Crystal	Case	Theory	Calculated bandgap energy [eV]	experiment
2H-tin disulfide	pressurized to 1.5 GPa	r2SCAN+rVV10	1.6	SnS2 (P-3m1): band gap 2.21 eV (single crystal, grown by chemical vapor transport)